First-principles data

When a surface F atom (bonded to Hf, and to Al of the adsorbate; 0.4 Å below the adsorbate-free surface's top heavy atom) beside reacted AlHMe2 (split into CH3Al (on F) and CH4 (with no bond to the surface)) on monoclinic HfO2(-111) fluorinated to 18.3 F atoms/nm² (surface concentration Γ = 0.76 nm⁻²) is calculated with r²SCAN ΔSCF on r²SCAN+rVV10 geometries (remark: its lab check passed, but had no case like this; the surface is metastable, as it has a lower form; other products may be lower; less sure, as electrons probably drifted into a level that the hole pulls down), the F 1s core ionization energy (relative to the vacuum level of the surface with no adsorbate, calibrated using one experimental peak) is 693.30 eV.